First-principles data

Compound  Symmetry  Case  Method  Remark  Result
Y2Ni2Sn  P4/mbm  (100) surface, 3.6 Å film  DFT-r2SCAN  -  mean nearest-neighbour distance 2.544 angstrom; slab thickness between the outermost nuclei 2.475 angstrom; smallest interatomic separation 2.460 angstrom
Zr3ZnO  Cmcm  -  DFT-PBEsol  -  V/N 16.5 Å3/atom
hexagonal Co1 Fe1 Si1  P-62m, No. 189  neutral point defect Fe(Co), supercell of 27 atoms  HSEsol  -  density of states within about 0.4 eV of the Fermi energy 0.215 states/eV per atom; spin polarization near the Fermi level 3.29 %; net spin magnetisation per cell 32.09 μB; maximum spin magnetic moment on a single atom 2.863 μB
hexagonal B1 Ca1 Ni4  P6/mmm, No. 191  point defect C(B), substitution level 1/6  DFT-PBEsol  -  substitutional energy 0.87 eV
Zr4CSb2As  -  (11-20) film, about 7 Å thick, with Sn for the outermost Sb  DFT-r2SCAN  -  density of states within about 0.2 eV of the Fermi energy 0.734 states/eV per atom
triclinic N3 Sc2 Ti2  P-1, No. 2  -  BEEF-vdW  -  density of states within about 0.4 eV of the Fermi energy 0.424 states/eV per atom
NaCl-type CdSe  -  point defect As(Cd), substitution level 1/16  DFT-PBEsol  -  density of states within about 0.4 eV of the Fermi energy 0.100 states/eV per atom
NaLiPo  P4/nmm  neutral Na-on-Li antisite, 24-atom cell, from the pure elements  DFT-PBEsol  -  defect formation energy 0.50 eV
Ag1 Ir1 Mo1 W1  -  slab cut parallel to the (001) plane, thickness: approx. 10 Å, indexing: ordered cell, substitution: Nb for outermost Mo  rev-vdW-DF2  -  work function Φ 3.96 eV
monoclinic ordered Sn0.5Si1.5GeC  Pm, No. 6  neutral point defect V(Si) (site 5 of 6), supercell of 32 atoms  DFT-HSE06  -  density of states within about 0.4 eV of the Fermi energy 0.165 states/eV per atom
orthorhombic Hf1 Si1 W1  Pnma, No. 62  point defect Zn(W), substitution level 1/8  DFT-HSE06  -  substitutional energy 1.14 eV
orthorhombic ordered Ta1.5Nb0.5V3Si3  Amm2, No. 38  -  DFT (LDA)  doubtful: it includes the strain energy of another functional's geometry  formation energy per atom -0.63 eV per atom
trigonal Hf1 P1 Rh1  P31m, No. 157  neutral point defect Rh(Hf), supercell of 27 atoms  DFT-PBEsol  -  density of states within about 0.4 eV of the Fermi energy 0.528 states/eV per atom
tetragonal Nb1 Rh1  P4/mmm, No. 123  (101) surface, thickness t = 11.4 Å  HSE12s+SOC  doubtful: it includes the strain energy of another functional's geometry  surface formation energy 2.30 J m-2
cubic SrTiO3  Pm-3m  Gd substituting for Ti, 7.14% Gd  DFT-r2SCAN  -  net spin magnetisation per cell 6.001 μB; maximum spin magnetic moment on a single atom 6.663 μB
monoclinic C8 Hf1 Ta3 V4  Pm, No. 6  -  HSEsol  -  density of states within about 0.4 eV of the Fermi energy 0.318 states/eV per atom